formula, symmetry, case, method, remark, result
Fe6ScSn6, #191, (0001) surface, r²SCAN, "on (0001), next to Fe", activation barrier Ea for dissociative adsorption of CO2(g) calculated with the r2SCAN functional 0.887 eV
CsCl-type FeTi, -, dilute-limit Sn incorporation, r²SCAN, -, ΔH_sol(Sn on Fe site) 1.25 eV; enthalpy of solution of Sn substituting for Fe at the solubility limit 2.14 eV; Sn_Fe defect relaxation volume ΔV_rel 12.7 Å^3; Eb(Sn_Fe–vacancy) 0.22 eV
As2BaP, #12, -, r2SCAN+rVV10, -, atomic volume 26.7 Å^3/atom
CoPaZr, #70, -, r²SCAN, -, elastic shear modulus 36 GPa; elastic modulus (E) 98 GPa
GeMnPt5, #123, -, r²SCAN, -, total magnetic moment per atom 0.63 μ_B/atom
F48NbSe7, #148, -, r²SCAN, the magnetic order is undecided, total magnetic moment per atom 0.02 μ_B/atom
AgBiGeTe3, #44, -, HSE06 with spin-orbit coupling, -, HSE06 energy gap without minus with spin-orbit interaction 0.00 eV
Rb2LiYI6, Fm-3m, "(111) surface, another cut", r²SCAN, -, surface energy γ 0.17 J/m^2
MgHgZn2S4, I-42m, -, "an optimally tuned hybrid (PBE-based, with a spin-orbit correction)", -, calculated lowest direct band gap minus fundamental band gap from the optimally tuned hybrid 0.00 eV
O8SnTi3, #3, (021) surface, r²SCAN, -, surface energy γ 1.29 J/m^2
Ba16Cu15NaO24, #8, -, r2SCANh, -, atomic volume 21.2 Å^3/atom
Ba3Ca2O12SrW2, #1, -, r²SCAN, -, total magnetic moment per atom 0.00 μ_B/atom